Simulation summary

Within LDA on r²SCAN+rVV10 geometries, a short-circuited Pt(001)/PbTiO3(001)/Pt(001) capacitor with a tetragonal P4mm film (17 cation planes thick, ending in TiO2, fcc Pt strained to fit the film, abrupt single-domain model, with Hf in place of all the outermost cations at its top interface, polarized toward the top interface) (remark: not checked against measurements) is found to have an out-of-plane electric field in the film (negative when opposite to the polarization) of 1.6 MV/cm. a shorted FeCAP made of (001)-oriented Pca21 Hf0.5Zr0.5O2 and Mo(110) electrodes (8 cation planes thick, ordered alloy, bcc Mo strained to fit the film, abrupt single-domain model, polarization counted from cubic fluorite, with 1/2 O added and 1/2 H added for each outermost cation at its top interface, polarized away from the top interface) was studied in RPBE on r²SCAN+rVV10 geometries (remark: not checked against measurements), where its out-of-plane electric field in the film (negative when opposite to the polarization) equals -2.1 MV/cm. a shorted capacitor of tetragonal (P4mm) BaTiO3 (001) between SrO-ended SrRuO3(001) electrodes (17 cation planes thick, ending in TiO2, at -2% biaxial strain, cubic perovskite SrRuO3 strained to fit the film, abrupt single-domain model) was studied in LDA on r²SCAN+rVV10 geometries (remark: not checked against measurements; sensitive to spin; a band edge is near the Fermi level in r2SCAN+rVV10, so carriers may spill into the film), where its out-of-plane electric field in the film (negative when opposite to the polarization) equals -3.3 MV/cm. a shorted capacitor of tetragonal (P4mm) PbTiO3 (001) between RuO2-ended SrRuO3(001) electrodes (17 cation planes thick, ending in PbO, cubic perovskite SrRuO3 strained to fit the film, abrupt single-domain model, with Sr in place of all the outermost cations at its top interface, polarized toward the top interface) was studied in LDA on r²SCAN+rVV10 geometries (remark: not checked against measurements; carriers spilled into the film in r2SCAN+rVV10, so barriers and fields reflect a pinned band edge, not the interface), where its out-of-plane electric field in the film (negative when opposite to the polarization) equals -3.6 MV/cm. a short-circuited metal-insulator-metal stack (metal: Pt(111), insulator: wurtzite Al0.67Sc0.33N(0001)) (8 cation planes thick, ordered alloy with zigzag chains of the rarer cation, fcc Pt strained to fit the film, abrupt single-domain model, with 1/3 N removed for each outermost cation at its top interface, polarized toward the top interface) was studied in LDA on r²SCAN+rVV10 geometries (remark: not checked against measurements; a band edge may be pinned at the Fermi level), where its out-of-plane electric field in the film (negative when opposite to the polarization) equals -7.0 MV/cm. a shorted capacitor of polar (Pca21) Hf0.5Zr0.5O2 (001) between W(110) electrodes (6 cation planes thick, ordered alloy, bcc W strained to fit the film, abrupt single-domain model, polarization counted from cubic fluorite) was studied in TASK on r²SCAN+rVV10 geometries (remark: not checked against measurements; the film is so thin that its interfaces distort its middle), where its out-of-plane electric field in the film (negative when opposite to the polarization) equals 2.3 MV/cm.